DFT results

We ran PET-OMat-S (machine-learned potential) on neutral Mo on the W site ($\mathrm{Mo_{W}}$) (site 1 of 2) in NbW$_{2}$MoS$_{8}$ [P3m1, No. 156] (36-atom cell, chemical potentials of the pure elements) (remark: doubtful: it includes the strain energy of another functional's geometry) and found that its E$_{form}$ is -0.20 eV. When a neutral O monovacancy ($\mathrm{V_{O}}$) (next to 2 Al and 1 Ga) in β-GaAlO$_{3}$ [C2/m, No. 12] (30-atom cell, chemical potentials of the pure elements) is calculated with SevenNet-l3i5 (machine-learned potential), the E$_{form}$ is 6.25 eV. We ran r²SCAN on neutral O at an interstitial site ($\mathrm{O_{i}}$) in ZnPb [Pm-3m, No. 221] (32-atom host supercell, Pb-rich regime) (remark: doubtful: it includes the strain energy of another functional's geometry) and found that its E$_{form}$ is -2.63 eV. We ran GGA-PBEsol on a neutral Cd vacancy in defect chalcopyrite CdGa2Te4 [I-4] (35-atom cell, from the pure elements) (remark: doubtful) and found that its E$_{form}$ is 2.09 eV. When a neutral In monovacancy ($\mathrm{V_{In}}$) (site 1 of 3) in ordered In$_{0.5}$Al$_{0.5}$N [P3m1, No. 156] (36-atom cell, chemical potentials of the pure elements) is calculated with r²SCAN, the E$_{form}$ is 5.77 eV. We ran GGA-PBE on a neutral N monovacancy ($\mathrm{V_{N}}$) (site 6 of 16) in Si$_{2}$GeN$_{4}$ [P1, No. 1] (28-atom cell, chemical potentials of the pure elements) and found that its E$_{form}$ is 5.33 eV. When neutral Zn on the Cu site ($\mathrm{Zn_{Cu}}$) (site 3 of 3) in CuZnO$_{2}$ [P3m1, No. 156] (48-atom cell, chemical potentials of the pure elements) is calculated with LDA (remark: doubtful: it includes the strain energy of another functional's geometry), the E$_{form}$ is -1.94 eV. We ran PET-OMat-S (machine-learned potential) on a neutral Ba interstitial in trigonal BaSi2 [P-3m1] (54-atom cell, Si-rich) and found that its E$_{form}$ is 4.92 eV. We ran PBE+D3(BJ) on a neutral Se monovacancy ($\mathrm{V_{Se}}$) (site 2 of 3) in ordered HfSe$_{1.5}$Te$_{0.5}$ [P3m1, No. 156] (24-atom cell, chemical potentials of the pure elements) and found that its E$_{form}$ is 3.98 eV. We ran vdW-DF-C09 on neutral Mo on the Ta site ($\mathrm{Mo_{Ta}}$) (site 2 of 2) in TaMoN$_{2}$ [P3m1, No. 156] (32-atom cell, chemical potentials of the pure elements) (remark: doubtful: it includes the strain energy of another functional's geometry) and found that its E$_{form}$ is 0.75 eV. When a neutral N interstitial in TaNbC2 [R-3m] (28-atom cell, from the pure elements) is calculated with GGA-PBEsol, the E$_{form}$ is 3.58 eV. We ran RPBE on a neutral Br interstitial ($\mathrm{Br_{i}}$) in KInBr$_{2}$ [P-3m1, No. 164] (36-atom cell, chemical potentials of the pure elements) (remark: doubtful: it includes the strain energy of another functional's geometry) and found that its E$_{form}$ is 0.90 eV. When a neutral Mo interstitial in 2H-MoSe2 [P63/mmc] (24-atom cell, Se-rich) is calculated with LDA (remark: doubtful: it includes the strain energy of another functional's geometry), the E$_{form}$ is 4.93 eV. We ran TPSS on a neutral Sb monovacancy ($\mathrm{V_{Sb}}$) (next to 3 Al and 1 Ga) in Ga$_{2}$AlPSb$_{2}$ [P3m1, No. 156] (24-atom cell, chemical potentials of the pure elements) (remark: doubtful: it includes the strain energy of another functional's geometry) and found that its E$_{form}$ is 2.60 eV. When a neutral Ga-on-Al antisite (site 2 of 3) in GaAl3O6 [R3] (70-atom cell, from the pure elements) is calculated with GGA-PBEsol (remark: doubtful: it includes the strain energy of another functional's geometry), the E$_{form}$ is 2.88 eV. When a neutral Nb monovacancy ($\mathrm{V_{Nb}}$) in NbWSe$_{4}$ [P-6m2, No. 187] (24-atom cell, chemical potentials of the pure elements) is calculated with GGA-PBE (remark: doubtful: it includes the strain energy of another functional's geometry), the E$_{form}$ is 3.90 eV. When a neutral Si monovacancy ($\mathrm{V_{Si}}$) (site 1 of 2) in HfGe$_{2}$Si$_{3}$N$_{8}$ [C2, No. 5] (28-atom cell, chemical potentials of the pure elements) is calculated with GGA-PBEsol, the E$_{form}$ is 6.10 eV. When a neutral S monovacancy ($\mathrm{V_{S}}$) (site 6 of 8) in ordered Hg$_{0.25}$Zn$_{0.75}$S [P3m1, No. 156] (48-atom cell, chemical potentials of the pure elements) is calculated with PET-OMat-S (machine-learned potential) (remark: doubtful), the E$_{form}$ is 3.48 eV. We ran spline MEAM (force field) on a neutral Ta interstitial ($\mathrm{Ta_{i}}$) in bcc Ta (32-atom cell, chemical potentials of the pure elements) and found that its E$_{form}$ is 8.35 eV. When neutral In on the Ga site ($\mathrm{In_{Ga}}$) in In$_{3}$GaPAs$_{3}$ [Pmm2, No. 25] (32-atom cell, chemical potentials of the pure elements) is calculated with GGA-PBE (remark: doubtful: it includes the strain energy of another functional's geometry), the E$_{form}$ is 0.40 eV. We ran r²SCAN on a neutral Se monovacancy ($\mathrm{V_{Se}}$) in NaGaSe$_{2}$ [I4/mcm, No. 140] (32-atom cell, chemical potentials of the pure elements) and found that its E$_{form}$ is 2.81 eV. We ran r²SCAN on a neutral Zr monovacancy ($\mathrm{V_{Zr}}$) in ZrTiWSi$_{6}$ [P2, No. 3] (36-atom cell, chemical potentials of the pure elements) and found that its E$_{form}$ is 3.92 eV. We ran LDA on neutral Te on the Mo site ($\mathrm{Te_{Mo}}$) in MoVS$_{2}$Te$_{2}$ [P3m1, No. 156] (24-atom cell, chemical potentials of the pure elements) (remark: doubtful: it includes the strain energy of another functional's geometry) and found that its E$_{form}$ is 4.49 eV. We ran PET-OMAD-S+D3(BJ) (machine-learned potential) on a neutral Se vacancy (site 5 of 7) in W2Mo2Se7Te [P3m1] (36-atom cell, from the pure elements) and found that its E$_{form}$ is 3.50 eV.